wurtzite-type GaN with magnesium substituted on 12.5% and germanium on 12.5% of the cation sites, no applied stress, one SQS realization with cell contents Ga₃₆Mg₆Ge₆N₄₈ by PBEsol (remark: not checked against measurements) → a-axis lattice constant 3.200 Å, unit-cell edge c 5.195 Å